DFT results

According to BEEF-vdW, B19 PdTi (space group No. 51) ((100) in-plane biaxial strain of -1.2%) (remark: without LO-TO splitting) has a highest-frequency Γ mode without LO–TO splitting of 234 cm-1.
At the PBEsol level, tetragonal Au₃RhHf₂ (space group No. 99) (remark: without LO-TO splitting) shows a highest-frequency Γ mode without LO–TO splitting of 170 cm-1.
According to r²SCAN, tetragonal Rh₅Ag₂ (space group No. 139) (ε_[001] = +2%, uniaxial) (remark: without LO-TO splitting) has a highest-frequency Γ mode without LO–TO splitting of 226 cm-1.
At the PET-OMat-S (machine-learned potential) level, rhombohedral Cd₃Zn₂S₃Te₂ (space group No. 160) (remark: without LO-TO splitting) shows a highest-frequency Γ mode without LO–TO splitting of 292 cm-1.
At the PBEsol level, rhombohedral ordered Ga₀.₄Al₀.₆N (space group No. 160) (remark: without LO-TO splitting) shows a highest-frequency Γ mode without LO–TO splitting of 825 cm-1.
According to PET-OMAD-S (machine-learned potential), cubic BiAuCaBa (space group No. 216) (remark: without LO-TO splitting) has a highest-frequency Γ mode without LO–TO splitting of 129 cm-1.
At the r²SCAN level, rhombohedral KFrF₂ (space group No. 166) (remark: without LO-TO splitting) shows a highest-frequency Γ mode without LO–TO splitting of 240 cm-1.
At the LDA level, Bi2Se2IBr (space group Pm) (remark: without LO-TO splitting) shows a highest-frequency Γ mode without LO–TO splitting of 180 cm-1.
At the r²SCAN level, monoclinic ordered GaAs₀.₅Sb₀.₅ (space group No. 8) (ε_[100] = -3%, uniaxial) (remark: without LO-TO splitting) shows a highest-frequency Γ mode without LO–TO splitting of 268 cm-1.
According to HSE06+D3(BJ), monoclinic CoAsO₄ (space group No. 12) (remark: without LO-TO splitting) has a highest-frequency Γ mode without LO–TO splitting of 732 cm-1.
At the HSE06 level, CuCd (space group Pnma) (on the lattice of PdCd) (remark: without LO-TO splitting) shows a highest-frequency Γ mode without LO–TO splitting of 150 cm-1.
At the r²SCAN level, orthorhombic Sc₄AsSe₃ (space group No. 65) (+3% (001) biaxial strain, out-of-plane dimension fixed) (remark: without LO-TO splitting) shows a highest-frequency Γ mode without LO–TO splitting of 245 cm-1.
At the PBEsol level, tetragonal InPtCa₂ (space group No. 123) (remark: without LO-TO splitting) shows a highest-frequency Γ mode without LO–TO splitting of 229 cm-1.
According to PBEsol, hexagonal NbHfAsP (space group No. 187) (remark: without LO-TO splitting) has a highest-frequency Γ mode without LO–TO splitting of 413 cm-1.
At the HSE06 level, orthorhombic Zn₂PbTe₃ (space group No. 44) (at the lattice parameters of HgZn₂Te₃) (remark: without LO-TO splitting) shows a highest-frequency Γ mode without LO–TO splitting of 207 cm-1.
At the PET-OMat-S (machine-learned potential) level, orthorhombic NaH₂SI (space group No. 51) (remark: without LO-TO splitting) shows a highest-frequency Γ mode without LO–TO splitting of 2476 cm-1.